InGaZnO₄ quenched into the amorphous state at 270 K ps⁻¹, Ga atom (neighbours O at 1.78, 1.80 and 1.80 Å; nearest metal Ga at 3.17 Å; 2.43 Å from the defect) at an O vacancy (charge +2; the missing O was bonded to 1 In, 1 Ga and 2 Zn; nearest metals In at 2.2 Å, Ga at 2.4 Å, Zn at 2.4 Å, Zn at 2.5 Å and In at 3.6 Å) by r²SCAN ΔSCF (remark: not checked against measurements; a learned potential made the glass; without the cell's charged background, about 0.2 eV higher per unit of positive charge) → core-electron binding energy shift ΔCEBE of Ga 2p from the Ga mean in the defect-free film 1.38 eV
amorphous SiO2 with 4.1 OH per nm², reaction O-H* + HfCl4 → O-HfCl3* + HCl at a full inhibitor layer of (3-aminopropyl)triethoxysilane (bound by APTES + H* → SiC7H18NO2* + C2H6O; 1.4 per nm²), less one molecule per cell,, 1.45 nm² cell by HSE06-D3(BJ)//r²SCAN+rVV10 (remark: not checked against measurements; one patch of a glass that a learned potential made; the slab has a lower form) → apparent activation energy relative to the separated reactants -0.98 eV, reaction barrier from the adsorbed state 0.86 eV, change in transition-state energy on inhibition, inhibited minus uninhibited, most favourable site on each surface -0.24 eV, reaction energy from the separated reactants to the adsorbed products -1.09 eV, E(separated products) − E(separated reactants) -0.97 eV
amorphous MoO₃ with 4.1 OH/nm² (model of the native oxide on Mo), reaction O-[C3H9Si]* + HfCl4 → O-HfCl3* + [C3H9Si]Cl at a full inhibitor layer of (dimethylamino)trimethylsilane (bound by SiMe3(NMe2) + H* → SiC3H9* + C2H7N; 2.7 per nm²), slab cell with a surface area of 1.46 nm² by rev-vdW-DF2//r²SCAN+rVV10 (remark: not checked against measurements; an unconfirmed saddle; one patch of a glass that a learned potential made) → apparent activation energy relative to the separated reactants 0.69 eV, reaction barrier from the adsorbed state 1.45 eV
Si(111):H with one H per top Si, etch step (*Si)SiF3 + HCl(g) → *SiH + SiClF3(g) (HCl breaking the last Si-Si back bond; once the site has reacted with 2 HF), A = 1.15 nm² per surface cell by transition-state theory on HSE06-D3(BJ)//r²SCAN+rVV10 (remark: r2SCAN+rVV10 missed its lab check on barriers; a higher saddle may lie on the way; other bonds change too) → base-10 logarithm of the forward rate per unoccupied site in s⁻¹, from the gas at 1 Torr, 25 °C -25.0, base-10 logarithm of the forward rate per unoccupied site in s⁻¹, from the gas at 1 Torr, 250 °C -12.8, base-10 logarithm of the forward rate per unoccupied site in s⁻¹, from the gas at 1 Torr, 600 °C -6.3, log10 of the unimolecular rate constant in s⁻¹ at 25 °C, adsorbed state to transition state -19.2, log10 of the unimolecular rate constant in s⁻¹ at 250 °C, adsorbed state to transition state -5.8
reaction Mo((CH3)3CN)2(N(CH3)2)2* + H* → Mo((CH3)3CN)2(N(CH3)2)* + HN(CH3)2* on Mo(110) precovered with 4.6 H per nm², lateral cell area: 1.75 nm² by harmonic transition-state theory on RPBE//rev-vdW-DF2 (remark: the barrier may be too low, as DFT didn't follow the whole path; DFT didn't follow the whole path; may be too fast, as any rise to the separated fragments isn't counted) → 200 °C forward rate constant per site at unit coverages, log10(k/s⁻¹) -1.9, 300 °C forward rate constant per site at unit coverages, log10(k/s⁻¹) 0.8, 400 °C forward rate constant per site at unit coverages, log10(k/s⁻¹) 2.8
half-Heusler MgAuSn in F-43m, (110) top surface, current along [1-10], single crystal with fully diffuse surfaces by r²SCAN + a Boltzmann size-effect model (remark: not checked against measurements; its bulk resistivity comes from a calculation that missed its lab check) → ρ_film (5 nm, 295 K) 15.8 μΩ·cm, ρ_film (10 nm, 295 K) 11.9 μΩ·cm, ρ_film (20 nm, 295 K) 9.68 μΩ·cm
amorphous indium-zinc oxide (1:1 In:Zn), O atom (bonded to 4 In; 3.69 Å from the defect) at an O vacancy holding two H (charge 0; as two H on metals; the missing O was bonded to 3 In and 1 Zn; nearest metals Zn at 1.9 Å, In at 2.1 Å, In at 2.2 Å, In at 2.7 Å and Zn at 3.2 Å) by LAK on r²SCAN geometries (remark: such values missed their lab check; a learned potential made the glass) → ¹⁷O quadrupole coupling C_Q (eQV_zz/h) 5.53 MHz
a-Si₃N₄ slab terminated by NH₂ (4.3 nm⁻²) and NH (4.3 nm⁻²), reaction N-H* + MoO2Cl2 → N-MoO2Cl* + HCl at a full inhibitor layer of phenol (bound by phenol → C6H5O* + H*; 1.7 per nm²), less one molecule per cell,, slab cell with a surface area of 1.16 nm² by optB88-vdW//r²SCAN+rVV10 (remark: not checked against measurements; its edge-sharing tetrahedra may be unusually reactive; one patch of a glass that a learned potential made; the slab has a lower form) → apparent activation energy relative to the separated reactants -0.61 eV, reaction barrier from the adsorbed state 0.87 eV, E(separated products) − E(separated reactants) -0.34 eV
the first transition state in the aqueous cleavage of the Si-N bond of Si(NH2)2F-NHSiH3 (a cluster model of silicon nitride) by HF with HCl, 3 further explicit waters, etchant at 1 mol/L, its parts already together, associative path; at this point: Si-F forms and H transfer by ωB97M-V/SMD//B3LYP-D4 → Wiberg bond order between the central Si and the leaving N 0.83, IAO-derived charge of the silicon center 1.89 e, IAO partial charge of the leaving nitrogen atom -1.20 e, WBI of the forming Si–F bond 0.09
V adatom on porous free-standing graphene lacking one six-atom ring, the 6 dangling-bond edge atoms each capped by one H by RPBE on r²SCAN+rVV10 geometries (remark: not checked against measurements) → penetration barrier through the sheet from the landing site 1.03 eV
clean tungsten (110) surface, reaction [C2H5O]* + Hf(OtBu)4 → OtBu* + [C2H5O]Hf(OtBu)3 (Hf(OtBu)4 = tetrakis(tert-butoxo)hafnium) at a full inhibitor layer of ethanol (bound by EtOH → C2H5O* + ½ H2; 6.7 per nm²), less one molecule per cell,, lateral cell area 1.48 nm², under 10 Pa of gas by transition-state theory on r²SCAN+rVV10 (remark: not checked against measurements; from a constrained structure, not a true saddle; the final products' energy is unknown; the reference layer relaxed to a lower form; with estimated vibrations) → log10 of the net rate per site in s⁻¹ at 150 °C, ignoring competing reactions -53.6, log10 of the net rate per site in s⁻¹ at 250 °C, ignoring competing reactions -44.8, log10 of the net rate per site in s⁻¹ at 350 °C, ignoring competing reactions -38.7
zinc blende Si₀.₅Ge₀.₅, Nb_Si, ordered alloy, total magnetic moment 1 μB for q = 0 and 2 μB for q = -1 by DFT-r2SCAN (remark: such energies were too low in their lab check) → vertical luminescence energy for conduction-band electron capture, initial defect charge 0 0.50 eV, E_opt (vertical), electron photoionization to the conduction band from charge -1 0.55 eV, classical (Franck-Condon) emission energy for radiative hole capture at charge -1 0.22 eV, vertical optical transition energy for hole ionization at q = 0 0.28 eV
amorphous indium-gallium oxide (1:5 In:Ga), Ga atom (neighbours O at 1.81, 1.86, 1.88 and 1.89 Å; nearest metal Ga at 3.04 Å; 4.7 Å from the defect) at an O vacancy (charge +1; the missing O was bonded to 3 Ga; nearest metals Ga at 1.5 Å, Ga at 2.4 Å, Ga at 2.7 Å, Ga at 2.8 Å and Ga at 3.1 Å) by HSE06 on r²SCAN geometries (remark: a learned potential made the glass; it may ionize in a larger cell; this form is never the stable one in HSE06) → site-projected s spin magnetisation (PAW sphere) 0.010 electrons, p-orbital spin population in the atom's PAW sphere 0.006 electrons, net spin of d character in the atom's projector augmented-wave sphere 0.001 electrons
Ir(cod)Cp/purge/N₂H₄/purge cycle for thermal ALD of Ir on Ir(111), doses: 10 Pa for 2 s then 100 Pa for 10 s, with 5 s purges, cod: 1,5-cyclooctadiene by a mean-field microkinetic model on optB88-vdW//rev-vdW-DF2 (worse than guessing on published processes) (remark: this model missed its lab check; the model has no sink for the precursor's carbon, so any that stays limits growth; no growth of Ir, with solid C favoured; that may be false, as this functional puts deposition too far uphill; not yet steady) → net Ir atom uptake per ALD cycle at 300 °C 0.00 atoms/nm²
amorphous In2O3, O atom (bonded to 4 In; 2.75 Å from the defect) at interstitial H (charge +1; as a hydroxyl; nearest metals In at 2.5 Å, In at 2.5 Å, In at 2.7 Å, In at 2.8 Å and In at 2.9 Å) by DFT-r2SCAN (remark: such values missed their lab check; a learned potential made the glass) → ¹⁷O quadrupole coupling C_Q (eQV_zz/h) -2.09 MHz, η (EFG) 0.73
Zr₅CdPb₃ in P6₃/mcm, after r2SCAN structural relaxation by r²SCAN + Boltzmann transport with a constant mean free path (remark: not checked against measurements) → transverse orbital magnetoresistance Δρ/ρ at Bλ = 100 T nm (averaged over three axes) 3.2 %, transverse orbital magnetoresistance Δρ/ρ at Bλ = 1000 T nm (averaged over three axes) 78 %, orbital Δρ∥/ρ0 averaged over three axes at Bℓ = 100 T·nm 1.9 %, orbital Δρ∥/ρ0 averaged over three axes at Bℓ = 1000 T·nm 29 %
CCCHO(a) → CCCO(a) + H(a) on the Ru(101̄5) facet by RPBE//rev-vdW-DF2 → activation barrier relative to the adsorbed reactant 0.46 eV
reactant-side complex (HfCl₄ + HOSiH₂OSiH₂OH → Hf(OSiH₂OSiH₂OH)Cl₃ + HCl, gas phase), singlet; path: direct proton transfer from the second OH; second reactant: a molecular model of a pair of neighbouring silanols; surface modeled: silica by PW6B95-D3(BJ)//ωB97X-D3(BJ) (remark: not checked against measurements) → H − H(separated reactants) at 298 K -123.7 kJ/mol
isolated slab with 5 metal-atom layers built from bulk ferroelectric Pca21 ZrO₂ in the (111) orientation, polar axis ∥ c, biaxial strain ε = +3%, uncapped by r²SCAN+rVV10 (remark: not checked against measurements) → bulk-normalized polar displacement at the slab center (component along the bulk polarization) 67 %, magnitude of the in-plane cation–anion polar displacement at the film center 0.165 angstrom, out-of-plane cation displacement relative to the anions at the slab centre (towards the positive face) 0.040 angstrom
the gas-phase abstraction SiH3CH3 + OH → SiH2CH3 + H2O by ωB97M-V on a saddle from the learned potential OrbMol-v2 (remark: not checked against measurements; DFT didn't confirm this saddle) → electronic energy of the doublet transition state relative to the separated reactants -7.9 kJ/mol
hexagonal Ta₂N in P3̄1m, after r2SCAN structural relaxation by r²SCAN + SOC + Boltzmann transport with a constant relaxation time (remark: the same calculation in r2SCAN missed its lab check on Hall coefficients for a constant mean free path; so anisotropic that a polycrystal's value can lie far from the mean) → ordinary RH at 295 K (H ∥ a, low-field limit, negative if electron-like) -0.756 ×10⁻¹⁰ m³/C, low-field ordinary RH (295 K, H ∥ c) 1.84 ×10⁻¹⁰ m³/C, ordinary Hall coefficient R0 in the weak-field limit at 295 K, averaged over directions (negative for electron-like carriers) 0.111 ×10⁻¹⁰ m³/C
a Si vacancy near the interface of SiO2 on the polar faces of 4H-SiC (model 4), 3.8 Å into the 4H-SiC from interface 2, the C face, (000-1), of 4H-SiC against SiO2, at a site bonded to 4 C, Fermi level at the VBM of 4H-SiC, against Si by HISS (remark: one site in one model; not checked against measurements) → defect formation energy in charge state -1 10.01 eV, defect formation energy in charge state -2 12.74 eV, defect formation energy in charge state -3 15.96 eV, defect formation energy in charge state -4 19.69 eV
amorphous Al₂O₃ bearing 7.2 OH groups per square nanometer, surface Al atom (bonded to 5 O, and to N of the adsorbate; 1.8 Å below the adsorbate-free surface's top heavy atom) beside intact adsorbed SiH(NMe2)3, coverage 0.90 × 10¹⁴ cm⁻² by PBEsol ΔSCF on r²SCAN+rVV10 geometries (remark: its lab check passed, but had no case like this; one small patch, and a learned potential made the glass; the surface is metastable, as it has a lower form) → aluminum 2p3/2 core-electron binding energy shift (ΔCEBE) from the same level in the substrate 0.59 eV
model 3 of the SiO₂/Si(001) interface, Si dangling bond (backed by three Si, a centre of the Pb family) with added F near the interface, located in Si, interface 1 at a distance of 0.9 Å by DFT-HSE06 (remark: one site in one model; the site was built around H, so may be tight; a lower structure may be missing; not checked against measurements) → passivation reaction energy ΔEr (products minus reactants, F₂ molecules as the atom reservoir, EF at mid-gap of Si) -4.84 eV, energy change on passivation by HF, giving off 1/2 H₂, with the Fermi level at the centre of the silicon band gap (negative if energy is released) -1.93 eV